Computed values

- ScNbO₄ (space group No. 30), Oᵢ: r²SCAN with HSE06 band edges PL band width W(300 K) for electron capture by the -1 state 0.85 eV
- Ca3Al3NbSi2O14 (space group P321), W on Nb's site: r²SCAN with HSE06 band edges PL FWHM (300 K, hole capture, initial charge 0) 0.75 eV
- pyrochlore La₂Hf₂O₇, Nb(Hf): r²SCAN with HSE06 band edges PL FWHM (300 K, hole capture, initial charge 0) 0.70 eV
- orthorhombic V₂O₅ (space group No. 59), Va(O), site 4e at 0.25 0.1 0.49: DD-RSH-CAM (remark: further charges may be stable) PL FWHM (300 K, hole capture, initial charge +1) 0.74 eV
- BaTaF₇ (space group No. 205), W(Ta): r²SCAN with HSE06 band edges PL FWHM (300 K, hole capture, initial charge 0) 0.75 eV
- Ca₃ZrSi₂O₉ (space group No. 14), Nb(Zr): r²SCAN with HSE06 band edges PL FWHM (300 K, hole capture, initial charge 0) 0.76 eV
- LaTa₃O₉ (space group No. 12), W(Ta), site 4i at 0.25 0 0.73: r²SCAN with HSE06 band edges (remark: further charges may be stable) PL FWHM (300 K, hole capture, initial charge 0) 0.66 eV
- kermesite (Sb₂OS₂), substitutional vanadium on the antimony site, site 2i at 0.04 0.67 0.13: r²SCAN+rVV10 with HSE06 band edges (remark: further charges may be stable) PL FWHM (300 K, hole capture, initial charge 0) 0.49 eV